Calculated properties

Ba2ZrWO6 (I4/mmm) by r²SCAN+U shifted to the HSE06 gap → theoretical blueshift of the absorption onset from the bandgap 2.16 eV, direct-transition absorption onset at α = 10 × 10⁴ cm⁻¹ 2.57 eV, α_dir(589 nm) 0.065 per μm, ideal solar cell efficiency for a 0.5 μm thick absorber with direct absorption only 0.5 %
Ag2NiGaF7 weberite by r²SCAN+U → hole mass along the b-axis 19 m₀, effective mass of holes in the a direction 33 m₀
MgV2O2F6 (C2) by r²SCAN+U → Curie temperature TC 44 K, mean-field ordering temperature 174 K, Curie–Weiss temperature 174 K, bandwidth of the spin-wave dispersion 166 meV
AgPuRuO6 (C2/c) by r²SCAN+U → n(Ag 4d) per atom summed over filled states 9.4, centre of gravity of the occupied Ag 4d states with respect to the top of the valence band -3.04 eV, n(Pu 6d) per atom summed over filled states 1.4, centre of gravity of the occupied Pu 6d states with respect to the top of the valence band -4.38 eV, n(Pu 5f) per atom summed over filled states 4.8, centre of gravity of the occupied Pu 5f states with respect to the top of the valence band -1.85 eV
VPd6Ag (P4/mmm) by r²SCAN → Fermi-level density of states 0.94 per eV per atom
Ca2B2O5 (P212121) by r²SCAN shifted to the HSE06 gap → direct-transition absorption onset at α = 1 × 10⁴ cm⁻¹ 7.23 eV, theoretical blueshift of the absorption onset from the bandgap 0.68 eV, direct-transition absorption onset at α = 10 × 10⁴ cm⁻¹ 7.99 eV, α_dir(589 nm) 0.00 per μm, ideal solar cell efficiency for a 0.5 μm thick absorber with direct absorption only 0.0 %
NbNi6Al (P-6m2) by r²SCAN → λ_dip (reflectance) 480 nm, reflectance at the dip 59 %
SrPtAs2 (Cmcm) by r²SCAN → Pt–As nearest-neighbor distance 2.51 Å, Sr–As nearest-neighbor distance 3.26 Å
Sc4Fe2Ga5 (P2/m) by r²SCAN → Bader partial charge averaged over Sc sites 1.44 e, Bader partial charge averaged over Fe sites -0.94 e, Bader partial charge averaged over Ga sites -0.77 e
ZnNiF5 (P21/c) by HSE → theoretical smallest direct gap 3.20 eV
Nb3Fe2 (P4/mmm) by r²SCAN → real part of the relative permittivity at 633 nm -1.7, imaginary part of the dielectric constant at a wavelength of 633 nm 23
NiReF6 (R-3) by r²SCAN+U → convex hull distance ΔE_hull 0.0 meV/atom, theoretical density 5.94 g cm⁻³, formation energy per atom including spin-orbit coupling -2.323 eV per atom
V6WRh (Cmmm) by r²SCAN → unscreened free-carrier plasma energy ħω_p 5.17 eV, minimum unscreened plasma energy over polarizations 4.97 eV, lowest-energy plasmon 10.87 eV, −Re(ε)/Im(ε) at a wavelength of 633 nm 0.14, solar absorptance of an opaque sample 34 %, T_vis of a 10 nm film 16 %
CuScHfS4 (Imma) by r²SCAN shifted to the HSE06 gap → refractive index extrapolated to infinite wavelength 2.97, high-frequency dielectric constant 8.84, n(589 nm) 3.28, birefringence in the long-wavelength limit 0.055, birefringence at 589 nm 0.035, direct-transition absorption onset at α = 1 × 10⁴ cm⁻¹ 0.95 eV
NbGaSb (P4/nmm) by r²SCAN → λ_dip (reflectance) 600 nm, reflectance at the dip 39 %
Tl-2201 (Tl2Ba2CuO6) (I4/mmm) by HSE → size of the largest magnetic moment inside any copper atomic sphere 0.65 μB
MnAlGe (Cm) by r²SCAN → d(log moment)/d(log volume) 1.69, bulk modulus under hydrostatic loading 81.5 GPa
Pb2B2O5 (P1) by r²SCAN shifted to the HSE06 gap → refractive index extrapolated to infinite wavelength 2.04, high-frequency dielectric constant 4.14, n(589 nm) 2.10, birefringence in the long-wavelength limit 0.050, birefringence at 589 nm 0.055, reciprocal dispersive power 23
Cs2RbSn2Br7 (I4/mmm) by HSE → theoretical smallest direct gap 1.34 eV, theoretical band gap with SOC 1.11 eV, theoretical lowest direct bandgap including spin-orbit interaction 1.11 eV
Ca4SiP (P4/mmm) by r²SCAN → imaginary part of the interband dielectric function at 0.5 eV 0.76, imaginary part of the interband dielectric function at 0.75 eV 0.20, imaginary part of the interband dielectric function at 1 eV 0.10, imaginary part of the interband dielectric function at 1.25 eV 0.18, imaginary part of the interband dielectric function at 1.5 eV 1.4, imaginary part of the interband dielectric function at 2 eV 4.5
K2PbNi(NO2)6 (Fm-3) by r²SCAN+U → ΔHf -0.8 eV per atom
Sr3In2Sn4 (C2/m) by HSE → theoretical band gap with SOC 0.00 eV
antifluorite K2PtCl6 (Fm-3m) by r²SCAN+SOC → spin splitting of the valence band 0.00 meV, valence-band spin-splitting constant 0.00 eV Å, spin splitting of the conduction band 0.00 meV, spin-splitting parameter α of the conduction band 0.00 eV Å
LiAu2 (Cmcm) by r²SCAN → theoretical bandgap energy 0.0 eV